DFT results

Sr2SnB6S12 [Cc] was studied in HSE, where its computed band gap equals 2.71 eV.